Crystal & Space group & System & Method & Remark & Maximum zone-center phonon frequency (no LO-TO splitting) [1/cm] \\
\hline
LiMgPdSn & F-43m & - & GGA-PBEsol & without LO-TO splitting & 351 \\
NiAs-type PtSn & - & under an applied pressure of 2 GPa & PET-OMAD-S (machine-learned potential) & without LO-TO splitting & 193 \\